Computed values

compound & case & method & remark & result \\
\hline
clean (0001) face of Al$_2$O$_3$ in the alpha phase & I atom (in I3Si; bonded to Si, and to Al of the surface; one of 2 alike) of reacted SiI4 (split into I3Si (on Al and O) and I (on Al)), surface coverage 0.73 nm⁻² & r2SCAN+rVV10 & other products may be lower & I-Si bond distance 2.55 Å; length of the I-Al bond to the substrate 2.82 Å; height h above the top non-H atom of the adsorbate-free slab 3.0 Å \\
a-Si$_3$N$_4$ with 4.3 NH$_2$/nm² and 4.3 NH/nm² & I atom (bonded to Si) of intact adsorbed SiH2I2, surface coverage 0.86 nm⁻² & r2SCAN+rVV10 & one small patch, and a learned potential made the glass; the surface is metastable, as it has a lower form; partly dissociated, with a bond stretched by over 18% & I-Si bond distance 2.45 Å; height h above the top non-H atom of the adsorbate-free slab 2.2 Å \\
amorphous SiO$_2$ with a surface Si-CH$_3$ density of 4.1 nm⁻² & I atom (bonded to Si of the surface) of reacted HfI4 (split into HfI3 (on O) and I (on Si)), surface coverage 0.69 nm⁻² & r2SCAN+rVV10 & one small patch, and a learned potential made the glass; other products may be lower & length of the I-Si bond to the substrate 2.47 Å; height h above the top non-H atom of the adsorbate-free slab 0.4 Å \\